r2SCAN with HSE06 band edges predicts that the In/InGaP$_{2}$(001) metal-semiconductor junction (remark: this method failed a lab check: a barrier's change between two contacts on one III–V crystal; this method failed a lab check: a barrier's change between two nitrides or other such compounds on Si or Ge) has an electron barrier of 0.944 eV and a hole barrier of 0.790 eV.

r2SCAN+rVV10 with HSE06 band edges predicts that a Fe$_{3}$Si(111)/hexagonal Si$_{3}$N$_{4}$(0001) stack, fit 2 (remark: this method failed a lab check: a barrier's change between two metals on one substrate) has an electron barrier of 4.43 eV and a hole barrier of 1.36 eV.

r2SCAN+rVV10 with HSE06 band edges predicts that a NdCd(100)/Ba$_{2}$CaWO$_{6}$(110) stack (remark: this method failed a lab check: a barrier's change between two metals on one substrate; 4f levels left out) has an electron barrier of 0.243 eV and a hole barrier of 4.00 eV.

r2SCAN+rVV10 with HSE06 band edges gives a TmMg(110)/CaCN$_{2}$(01-12) stack (remark: this method failed a lab check: a barrier's change between two metals on one substrate; 4f levels left out) an electron barrier of 1.28 eV and a hole barrier of 3.58 eV.

r2SCAN+rVV10 with HSE06 band edges gives the NiAl(110)–1L-WS$_{2}$ interface (remark: this method failed a lab check: a barrier's change between two contacts, against spectra) an electron barrier of 0.707 eV and a hole barrier of 1.36 eV.

r2SCAN+rVV10 with HSE06 band edges predicts that Ir(111) on Li$_{3}$PO$_{4}$(110) has an electron barrier of 4.99 eV.

r2SCAN+rVV10 with HSE06 band edges predicts that a ZrIr$_{3}$(110)/LaScO$_{3}$(100) stack (remark: this method failed a lab check: a barrier's change between two metals on one substrate) has an electron barrier of 2.37 eV and a hole barrier of 3.47 eV.

r2SCAN+rVV10 with HSE06 band edges gives Au(001) on CaTiO$_{3}$(001) an electron barrier of 0.914 eV.

r2SCAN+rVV10 with HSE06 band edges gives rhombohedral RbLaS2(0001) with a fcc aluminum(111) overlayer (remark: this method failed a lab check: a barrier's change between two metals on one substrate) an electron barrier of 3.07 eV and a hole barrier of 0.359 eV.

r2SCAN with HSE06 band edges gives the Rh/SiGe(100) metal-semiconductor junction an electron barrier of 0.743 eV and a hole barrier of 0.291 eV.

r2SCAN+rVV10 with HSE06 band edges predicts that a Pt(110)/SrN$_{2}$O$_{6}$(110) stack, fit 2 (remark: this method failed a lab check: a barrier's change between two metals on one substrate) has an electron barrier of 1.66 eV and a hole barrier of 4.12 eV.

r2SCAN with HSE06 band edges gives TaGe2 on SiGe(110) an electron barrier of 0.587 eV and a hole barrier of 0.447 eV.

r2SCAN+rVV10 with HSE06 band edges predicts that Sb(0001) on BeO(10−10) has an electron barrier of 5.14 eV.

r2SCAN+rVV10 with HSE06 band edges predicts that P63/mmc V2AlC(10-10) on Pnma LaAsTe(101) (remark: this method failed a lab check: a barrier's change between two metals on one substrate) has an electron barrier of 0.158 eV and a hole barrier of 0.297 eV.

r2SCAN+rVV10 with HSE06 band edges gives a body-centered cubic W(111)/Ba$_{4}$Sb$_{2}$O(001) stack (remark: this method failed a lab check: a barrier's change between two metals on one substrate) an electron barrier of -0.0218 eV and a hole barrier of 0.978 eV.

r2SCAN+rVV10 with HSE06 band edges predicts that an Au(111)/Ca$_{4}$Bi$_{2}$O(001) stack, fit 2 (remark: this method failed a lab check: a barrier's change between two metals on one substrate) has an electron barrier of 0.757 eV and a hole barrier of 0.166 eV.

r2SCAN+rVV10 with HSE06 band edges predicts that Fm-3m LaS(100) on Pnnm FeP2(101) (remark: this method failed a lab check: a barrier's change between two metals on one substrate) has an electron barrier of 0.905 eV and a hole barrier of 0.709 eV.

r2SCAN+rVV10 with HSE06 band edges gives P4/nmm ZrSiS(001) on Pmc21 AlGaN2(010) [wurtzite (10-10)] (remark: this method failed a lab check: a barrier's change between two metals on one substrate) an electron barrier of 1.91 eV and a hole barrier of 2.47 eV.

r2SCAN with HSE06 band edges predicts that the Ag/AlGaAs$_{2}$(110) metal-semiconductor junction (remark: this method failed a lab check: a barrier's change between two contacts on one III–V crystal; this method failed a lab check: a barrier's change between two nitrides or other such compounds on Si or Ge) has an electron barrier of 0.985 eV and a hole barrier of 0.754 eV.

r2SCAN+rVV10 with HSE06 band edges predicts that a NbSe$_{2}$(0001)/CaZn$_{2}$As$_{2}$(0001) stack (remark: this method failed a lab check: a barrier's change between two metals on one substrate) has an electron barrier of 1.36 eV and a hole barrier of -0.147 eV.

r2SCAN+rVV10 with HSE06 band edges gives a Ta$_{3}$AlC$_{2}$(0001)/Rb$_{2}$HgO$_{2}$(001) stack (remark: this method failed a lab check: a barrier's change between two metals on one substrate) an electron barrier of 2.64 eV and a hole barrier of 0.749 eV.

r2SCAN+rVV10 with HSE06 band edges predicts that Cd(0001) on SrHfO$_{3}$(001) has an electron barrier of 2.03 eV.

r2SCAN+rVV10 with HSE06 band edges gives a rock-salt NbN(100)/Cu$_{2}$ZnSiS$_{4}$(110) stack (remark: this method failed a lab check: a barrier's change between two metals on one substrate) an electron barrier of 1.10 eV and a hole barrier of 1.60 eV.

r2SCAN+rVV10 with HSE06 band edges gives P63/mmc NbSe2(0001) on F-43m LuNiSb(110) (remark: this method failed a lab check: a barrier's change between two metals on one substrate) an electron barrier of 0.279 eV and a hole barrier of 0.0652 eV.